First-principles data

compound, functional, remark, thermochemical threshold E_th(0 K) [eV]
gas-phase negative ion formation via e⁻ + OF2 → OF⁻ + F, B2GP-PLYP-D3(BJ)//ωB97X-D3(BJ), not checked against measurements, -0.73
reaction Rh(NO)(g) + e⁻ → Rh(g) + NO⁺(g) + 2e⁻, CCSD(T)//ωB97X-D3(BJ), not checked against measurements; some of this molecule's thresholds have a large triples correction; a ground state's spin is unsure; an atom's spin-orbit lowering may be too small, 12.00
the gas-phase dissociative ionization e⁻ + In(OAc) → In⁺ + OAc + 2 e⁻, CCSD(T)//ωB97X-D3(BJ), not checked against measurements, 10.20
the gas-phase dissociative ionization e⁻ + RuO2F → RuO2⁺ + F + 2 e⁻, PBE0-D3(BJ)//ωB97X-D3(BJ), not checked against measurements, 13.95
gas-phase electron-impact dissociative ionization e + FeCl(CO)3 → FeCl(CO)2⁺ + CO + 2e, B2GP-PLYP-D3(BJ)//ωB97X-D3(BJ), not checked against measurements; a ground state's spin is unsure, 9.14
electron-induced heterolytic cleavage TeCl2 → TeCl⁺ + Cl⁻ in the gas phase, B2GP-PLYP-D3(BJ)//ωB97X-D3(BJ), not checked against measurements, 7.77
the gas-phase dissociative ionization e⁻ + HfF(NH2) → HfF + NH2⁺ + 2 e⁻, r²SCAN-D4//ωB97X-D3(BJ), not checked against measurements; the spin-orbit correction may lower a closed shell slightly too much, 15.46
the gas-phase dissociative ionization e⁻ + NbCl3 → NbCl2 + Cl⁺ + 2 e⁻, B2GP-PLYP-D3(BJ)//ωB97X-D3(BJ), not checked against measurements, 17.20
the gas-phase dissociative ionization e⁻ + SiMe3(NCO) → SiMe2(NCO) + CH3⁺ + 2 e⁻, ωB97M-V//ωB97X-D3(BJ), not checked against measurements, 13.79
gas-phase dissociative electron attachment e⁻ + Bi(OMe)2 → Bi(OMe)⁻ + OCH3, r²SCAN-D4//ωB97X-D3(BJ), not checked against measurements, 0.84
the gas-phase ion-pair formation e⁻ + NbBr → Nb⁺ + Br⁻ + e⁻, ωB97M-V//ωB97X-D3(BJ), not checked against measurements; an atom's spin-orbit lowering may be too small, 7.19
gas-phase dissociative ionization e⁻ + Ta(NMe2)4 → Ta(NMe2)3⁺ + NMe2 + 2 e⁻, B2GP-PLYP-D3(BJ)//ωB97X-D3(BJ), not checked against measurements, 8.50
electron-induced heterolytic cleavage SiHFI2 → SiHI2⁺ + F⁻ in the gas phase, CCSD(T)//ωB97X-D3(BJ), not checked against measurements, 10.33
gas-phase dissociative electron attachment e⁻ + MgCl(OSiMe3) → MgCl + OSiMe3⁻, ωB97M-V//ωB97X-D3(BJ), not checked against measurements, 2.06
reaction As(OH)(g) + e⁻ → As(g) + OH⁺(g) + 2e⁻, ωB97M-V//ωB97X-D3(BJ), not checked against measurements, 16.21
gas-phase dissociative ionization e⁻ + SiMe(OMe)3 → SiMe(OMe)2⁺ + OCH3 + 2 e⁻, CCSD(T)//ωB97X-D3(BJ), not checked against measurements, 11.26
gas-phase negative ion formation via e⁻ + SOCl2 → SCl2⁻ + O, PBE0-D3(BJ)//ωB97X-D3(BJ), not checked against measurements, 2.28
the gas-phase dissociative ionization e⁻ + SiClBr2I → SiClBrI + Br⁺ + 2 e⁻, ωB97M-V//ωB97X-D3(BJ), not checked against measurements, 15.45
gas-phase DEA reaction PbOF + e⁻ → PbF + O⁻, CCSD(T)//ωB97X-D3(BJ), not checked against measurements, 1.28
the gas-phase dissociative electron attachment e⁻ + SiCl2I → SiCl2⁻ + I, PBE0-D3(BJ)//ωB97X-D3(BJ), not checked against measurements, 0.32
the gas-phase dissociative ionization e⁻ + CFCl2Br → CCl2Br + F⁺ + 2 e⁻, CCSD(T)//ωB97X-D3(BJ), -, 21.79
ionizing collision of an electron with a free Si(CF3)Cl molecule producing Si(CF3) + Cl⁺ + 2e, ωB97M-V//ωB97X-D3(BJ), not checked against measurements, 17.57
gas-phase DEA reaction TaBr4 + e⁻ → TaBr3 + Br⁻, r²SCAN-D4//ωB97X-D3(BJ), not checked against measurements; a ground state's spin is unsure, 0.59
gas-phase dissociative ionization e⁻ + BCl(OMe) → BCl + OCH3⁺ (rearranged) + 2 e⁻, PBE0-D3(BJ)//ωB97X-D3(BJ), not checked against measurements, 11.63
gas-phase dissociative ionization e⁻ + SiHMe → SiMe⁺ + H + 2 e⁻, ωB97M-V//ωB97X-D3(BJ), not checked against measurements, 10.05
gas-phase dissociative ionization e⁻ + GeMe3(OAc) → GeMe2(OAc) + CH3⁺ + 2 e⁻, ωB97M-V//ωB97X-D3(BJ), not checked against measurements, 13.22
gas-phase dipolar dissociation e⁻ + IrBr → Ir⁺ + Br⁻ + e⁻, B2GP-PLYP-D3(BJ)//ωB97X-D3(BJ), not checked against measurements; a ground state's spin is unsure, 8.60
ionizing collision of an electron with a free CHFI molecule producing CFI + H⁺ + 2e, PBE0-D3(BJ)//ωB97X-D3(BJ), not checked against measurements, 17.11
the gas-phase dissociative electron attachment e⁻ + AlMe2(CF3) → AlMe2⁻ + CF3, CCSD(T)//ωB97X-D3(BJ), not checked against measurements, 2.61
the gas-phase dissociative electron attachment e⁻ + RuOCl3 → RuOCl2⁻ + Cl, r²SCAN-D4//ωB97X-D3(BJ), not checked against measurements, -0.09
the gas-phase dissociative electron attachment e⁻ + InMe(NMe2) → In(NMe2)⁻ + CH3, r²SCAN-D4//ωB97X-D3(BJ), not checked against measurements, 0.45
gas-phase dissociative ionization e⁻ + Al(tBu) → Al + tBu⁺ + 2 e⁻, ωB97M-V//ωB97X-D3(BJ), not checked against measurements, 9.12